First-principles data

With HSE06+D3(BJ), we obtain for a two-dimensional (2D) nanosheet of HfVSnS6 (Cm, no. 8) (2 layers) a largest atomic spin magnetic moment of 1.095 μ_B.

With HSE06, we obtain for V2OH2F2 (C2/c, no. 15) a largest atomic spin magnetic moment of 1.970 μ_B.

With r²SCAN-L, we obtain for WMo2Cr (F-43m, no. 216) (remark: doubtful: the moment doesn't fit the electron count, so bands are partly filled on this k-mesh) a largest atomic spin magnetic moment of 0.325 μ_B.

Calculations on rhombohedral HoOF with r2SCAN yield a largest atomic spin magnetic moment of 3.936 μ_B.

Calculations on Nd2CN2O2 (P-3m1, no. 164) with v2-sregTM yield a largest atomic spin magnetic moment of 2.760 μ_B.

With LDA, we obtain for the (10-10) surface of Rb2LiCrBr6 (P-3m1) (18.9 Å film) a largest atomic spin magnetic moment of 2.887 μ_B.

With r2SCAN, we obtain for Nb at the Hf position (NbHf) in NaBiHf2O6 (C2/m, no. 12) (1 in 6) (remark: doubtful: differences from other cells or methods may come from unequal k-meshes, smearings or other settings) a largest atomic spin magnetic moment of 0.430 μ_B.

With PBEsol, we obtain for H2MnOCl2 (Pnma) a largest atomic spin magnetic moment of 4.206 μ_B.

With PBEsol, we obtain for LiFePO4 (Cmcm, no. 63) a largest atomic spin magnetic moment of 3.474 μ_B. Experimentally, LiFePO4 (olivine, Pnma) has an ordered moment of 3.8 μB (for Fe, neutron diffraction).

Calculations on neutral Co on the Pd site (CoPd) (next to 4 Fe, 6 Ni and 2 Pd) in Fe3CoPd2Ni6 (Pm, no. 6) (24-atom cell) with HSE06 yield a largest atomic spin magnetic moment of 3.506 μ_B.

Calculations on Ag2MnCr2S6 (C2/m, no. 12) with TASK yield a largest atomic spin magnetic moment of 3.594 μ_B.

Calculations on a (110)-oriented film of Cs2CrF6 (about 13 Å thick) with r2SCAN yield a largest atomic spin magnetic moment of 1.710 μ_B.

Calculations on the (001) surface of RuInO4 (P2/c) (5.2 Å film) with HSEsol (remark: not the ground state) yield a largest atomic spin magnetic moment of 0.539 μ_B.

Calculations on a neutral Mn-site vacancy (VMn) in Rb2NaMnH6 (P-3m1, no. 164) (60-atom cell) with HSE06 (remark: doubtful: differences from other cells or methods may come from unequal k-meshes, smearings or other settings) yield a largest atomic spin magnetic moment of 2.677 μ_B.

Calculations on Mn2FeTaO6 (R3, no. 146) with r2SCAN yield a largest atomic spin magnetic moment of 4.282 μ_B.

With TASK, we obtain for a neutral I interstitial in I (P2/c) (32-atom cell) a largest atomic spin magnetic moment of 0.109 μ_B.